Computed values

Compound & Symmetry & System & Functional & Remark & Result \\
\hline
NiYMg₂ (110) surface & Cmcm, No. 63 & 11.1 Å thin film & HSE06 hybrid DFT & doubtful: it includes the strain energy of another functional's geometry & surface energy 1.13 J/m² \\
Sc3GaO & Pm-3m & S substituting for O, 1 in 7 & DFT (PBEsol) & - & density of states within about 0.4 eV of the Fermi level 0.634 states/eV per atom \\